Calculated properties

Q: What does r2SCAN+rVV10 give for Be3Ga7AlI16 (space group P1)?
A: The mean electron mass is 0.69 m_e.

Q: What does r2SCAN+rVV10 give for ZnAl2O(BO3)2 (space group R32)?
A: The mean electron mass is 0.53 m_e.

Q: What does r2SCAN meta-GGA give for PbAsO3Cl (space group P-3)?
A: The mean electron mass is 0.54 m_e.

Task: estimate the r2SCAN+D4 result for CdBr2 (space group R-3m).
Answer: mean electron mass 0.31 m_e

Q: What does r2SCAN+rVV10 give for GaTeCl (space group Pnnm)?
A: The mean electron mass is 0.47 m_e.

Q: What does r2SCAN meta-GGA give for LaBi$_3$O$_4$I$_4$ (space group Amm2)?
A: The mean electron mass is 0.30 m_e.

Q: What does r2SCAN+rVV10 give for YBiCl$_6$ (space group Amm2)?
A: The mean electron mass is 0.65 m_e.

Task: estimate the r2SCAN+D4 result for YBiO$_2$Cl$_2$ (space group Imma).
Answer: mean electron mass 0.59 m_e

Task: estimate the r2SCAN+rVV10 result for ilmenite-type MgSnO3 (space group R-3).
Answer: mean electron mass 0.33 m_e

Q: What does r2SCAN+rVV10 give for CsTlSnCl$_6$ (space group F-43m)?
A: The mean electron mass is 0.51 m_e.

Task: estimate the r2SCAN+D4 result for kyawthuite (BiSbO$_4$).
Answer: mean electron mass 0.73 m_e

Q: What does r2SCAN+rVV10 give for CdTh(AsO$_4$)$_2$ (space group I-4m2)?
A: The mean electron mass is 0.41 m_e.

Task: estimate the r2SCAN meta-GGA result for Pb3(BO3)2 (space group C2/m).
Answer: mean electron mass 0.62 m_e